DFT results

At the vdW-DF-cx level, YTiNbIr2 (space group I-4m2) shows a density of states within about 0.2 eV of the Fermi level of 0.682 states/eV per atom.

According to PBEsol+DMFT, Sc3Ru2Fe (space group P4/mmm) (at 12 GPa) has a largest lasting moment of a d shell in the paramagnet of 0.745 μB, a largest instantaneous moment of a d shell of 1.795 μB and a mass enhancement of the quasiparticles of 1.555.

According to DFT-PBEsol, LaAlF6 (space group Fm-3m) (uniaxial strain ε = -1% along [110]) has a volume of 17.6 Å³ per atom.

According to DFT-r2SCAN, rubidium perrhenate (space group I4_1/a) (biaxially strained by +3% in the (100) plane) (remark: without LO-TO splitting) has a highest zone-center phonon of 997 cm⁻¹.

According to DFT-HSE06, Nb4CN3 (space group Cmmm) has a theoretical band gap of 0.00 eV.

According to DFT-HSE06, KNiRhCl6 (space group P312) has a theoretical band gap of 3.64 eV.

According to DFT-PBEsol, In5GaAs4Sb2 (space group Pmm2) has a formation energy of -0.14 eV per atom.

According to DFT-r2SCAN, TaNbWMo (space group P4mm) has a volume of 16.8 Å³ per atom.